Calculated properties

| crystal | system | theory | remark | result |
|---|---|---|---|---|
| protonolysis reaction MoO(OH)₂Cl₂(g) + H₂O(g) → MoO(OH)₃Cl(g) + HCl(g) | - | PW6B95-D3(BJ)//ωB97X-D3(BJ) | the same calculation in ωB97M-V missed its lab check on activation energies; the saddle lies below the separated products | activation enthalpy at 298 K relative to the separated reactants on the singlet surface 9.3 kJ/mol |
| protonolysis reaction TiCl₃F(g) + HF(g) → TiCl₂F₂(g) + HCl(g) | - | transition-state theory with Eckart tunneling on ωB97M-V//ωB97X-D3(BJ) | this method missed its lab check on rates | log₁₀ reaction probability per collision (100 °C, high-pressure limit) -8.0; log₁₀ reaction probability per collision (200 °C, high-pressure limit) -7.2; log₁₀ reaction probability per collision (300 °C, high-pressure limit) -6.6; log₁₀ reaction probability per collision (400 °C, high-pressure limit) -6.2 |
| amorphous hydrogenated silicon carbide (a-SiC:H) containing 42 at.% hydrogen (Si₄₀C₄₄H₆₀ model) | reaction Si-CH3 + CH3OH → Si-OCH3 + CH4 of one molecule with one Si-CH3 bond, mean of representative bonds, n = 3 | PBE0-D3(BJ) on r²SCAN+rVV10 geometries | barely checked against measurements; the glass is a bond-switching model; probably about 0.2 eV too low, to judge by coupled cluster on molecules | ETS (vs. free gas + empty glass) 2.64 eV; energy barrier relative to the most stable pre-reaction complex at the bond 2.32 eV |
| a shorted capacitor of wurtzite Al0.67Sc0.33N (0001) on Ti-ended TiN(111) and under W(110) | 8 cation planes thick, ordered alloy with zigzag chains of the rarer cation, rock-salt TiN and bcc W strained to fit the film, abrupt single-domain model, at the top electrode | PBEsol on r²SCAN+rVV10 geometries | the same calculation in r2SCAN+rVV10 missed its lab check; the bottom electrode is strained by up to 5.6%; includes any change in the interface's bonding | Φn(P away from electrode) − Φn(P toward electrode) -0.43 eV |